Task: estimate the r2SCAN result for sillenite-type Bi$_{12}$GeO$_{20}$.
Answer: compression modulus 62 GPa
Experimentally, it has a bulk modulus of 63.3 GPa.